The (001) facet of iron(III) titanate (C2/c) (top layer O, then Ti, from the bulk band edges) was studied in r2SCAN+U, where its electron affinity χ equals 4.54 eV.

Within HSE06, the (110) facet of CuGaSiSe₄ (I4̄) (top layer SiSe₂, then CuGaSe₂, from the bulk band edges) is found to have an electron affinity χ of 3.65 eV.

The (101) facet of HgZn₂Te₃ (Cc) (top layer Te, then HgZn₂Te, from the bulk band edges) was studied in r2SCAN+rVV10, where its electron affinity χ equals 4.27 eV.

The (110) surface of MgSnAsP (Cc) (ending in half a plane of As over Mg, from the bulk band edges) was studied in r2SCAN+rVV10, where its electron affinity χ equals 3.59 eV.

The (221) facet of SrAlB₃O₇ (Cmme) (top layer half a layer of O, then half a layer of O and BO, from the bulk band edges) was studied in HSE06, where its electron affinity χ equals 1.12 eV.

The (011) facet of Ba₂Ca(HPO₄)₂(H₂PO₄)₂ (P2₁/c) (top layer BaHO₂, then HO, from the bulk band edges) was studied in r²SCAN, where its electron affinity χ equals 0.80 eV.

Within HSE06, the (011̄2) facet of Ba₃W₂O₉ (R3̄c) (top layer O, then BaO, from the bulk band edges) is found to have an electron affinity χ of 2.08 eV.

The (011) surface of AuP10 (P-1) (ending in P over 3 P, from the bulk band edges) was studied in HSE06, where its electron affinity χ equals 3.73 eV.

The (100) facet of ZnBeSe₂ (Pmc2₁) (top layer ZnSe, then BeSe, from the bulk band edges) was studied in HSE06, where its electron affinity χ equals 2.55 eV.

The (11-1) surface of Zn3Mn3O8 (C2/m) (ending in Mn2O4 over Zn, from the bulk band edges) was studied in HSE06, where its electron affinity χ equals 5.49 eV.

Within r2SCAN+rVV10, the (111̄) facet of CsSnSe₃ (P1̄) (top layer Se, then Se and SnSe, from the bulk band edges) is found to have an electron affinity χ of 4.36 eV.

The (100) facet of Sr₃Sn₂O₇ (I4/mmm) (top layer Sr₃Sn₂O₇, then Sr₃Sn₂O₇, from the bulk band edges) was studied in r²SCAN, where its electron affinity χ equals 2.00 eV.

Within HSE06, the (101̄0) facet of FeAl₂F₉ (P3̄m1) (top layer half a layer of F, then AlF, 2 F and FeF, from the bulk band edges) is found to have an electron affinity χ of 6.82 eV.

The (100) surface of Ca4Al2Si2O11 (C2) (ending in half a plane of O over Ca, from the bulk band edges) was studied in HSE06, where its electron affinity χ equals 1.23 eV.

Within HSE06, the (001) facet of Y₇ScO₁₂ (C2/c) (top layer YO₂, then YScO₂, from the bulk band edges) is found to have an electron affinity χ of 0.54 eV.

The (001) facet of iron diiodide (C2/m) (top layer I, then Fe, from the bulk band edges) was studied in r2SCAN+U+rVV10, where its electron affinity χ equals 3.95 eV.

Within r²SCAN, the (103) facet of matlockite-type neodymium oxide chloride (top layer Cl, then NdO, from the bulk band edges) (remark: 4f levels left out) is found to have an electron affinity χ of 1.40 eV.

Within HSE06, the (101̄0) facet of cesium manganese triiodide (P6₃/mmc) (top layer CsI, then 2 I, from the bulk band edges) is found to have an electron affinity χ of 1.78 eV.

Within r²SCAN, the (110) facet of ZnGeAsP (I2₁2₁2₁) (top layer ZnGeP₂, then ZnGeAs₂, from the bulk band edges) is found to have an electron affinity χ of 4.07 eV.

The (210) facet of schafarzikite-type MnSb₂O₄ (top layer 2 O (out of SbO₂), then Sb (out of SbO₂), Sb (out of SbO), O, O (out of SbO) and 2 Mn, from the bulk band edges) was studied in r2SCAN+U, where its electron affinity χ equals 3.77 eV.

The (001) facet of Cs₂Li₂GeO₄ (P1̄) (top layer Cs, then O, from the bulk band edges) was studied in HSE06, where its electron affinity χ equals -1.40 eV.

The (001) facet of Sr₃Al₂P₄ (C2/c) (top layer half a layer of Sr, then AlP, from the bulk band edges) was studied in HSE06, where its electron affinity χ equals 1.92 eV.

The (001) facet of SrCuSbOSe₂ (P2₁/m) (top layer Cu, then Se, from the bulk band edges) was studied in HSE06, where its electron affinity χ equals 3.59 eV.

The (112̄0) facet of Sr₃MoO₆ (R3̄) (top layer SrO (out of SrO₂), then SrO₂, 2 O, 2 Mo, 2 O, SrO₂, SrO₂ and 2 Sr, from the bulk band edges) was studied in HSE06, where its electron affinity χ equals 1.83 eV.